We ran PET-OMat-S (machine-learned potential) on V4Ni (space group C2/m) (+3% biaxial strain in the (001) plane, other dimensions held) and found that its lowest optical-branch frequency at the BZ center (negative for an imaginary mode) is 116.8 cm-1.
When ordered CaTe₀.₂Se₀.₈ (space group No. 71) (at 1 GPa) is calculated with DFT-PBEsol, the lowest optical-branch frequency at the BZ center (negative for an imaginary mode) is 65.52 cm-1, the average high-frequency dielectric constant is 6.147 and the direction-averaged n(0) is 2.479.
We ran DFT-PBEsol on AgSeO4 (space group P-1) (on the lattice of AgSO4) and found that its lowest optical-branch frequency at the BZ center (negative for an imaginary mode) is 63.97 cm-1.
When Mg₂AgInSe₄ (space group No. 121) is calculated with DFT-HSE06, the lowest optical-branch frequency at the BZ center (negative for an imaginary mode) is 49.35 cm-1.
We ran DFT-PBEsol on Sc₄In₃N₇ (space group No. 160) (-1.5% uniaxial strain along [0001]) and found that its lowest optical-branch frequency at the BZ center (negative for an imaginary mode) is 68.48 cm-1, its average high-frequency dielectric constant is 9.790 and its direction-averaged n(0) is 3.129.
We ran DFT-r2SCAN on NbNi₃Si₄ (space group No. 146) and found that its lowest optical-branch frequency at the BZ center (negative for an imaginary mode) is 117.3 cm-1.
We ran DFT-PBEsol on TaAuPtNi (space group No. 119) and found that its lowest optical-branch frequency at the BZ center (negative for an imaginary mode) is 105.1 cm-1, its e-ph resistivity at 300 K (I ∥ ab) is 36.38 micro-ohm cm, its e-ph resistivity at 300 K (I ∥ c) is 80.60 micro-ohm cm, its electron-phonon mass enhancement parameter λ is 0.438 and its 300 K electron mean free path is 4.554 nm.
We ran PET-OMat-S (machine-learned potential) on BaScAu2 (space group P4/mmm) and found that its lowest optical-branch frequency at the BZ center (negative for an imaginary mode) is 57.42 cm-1.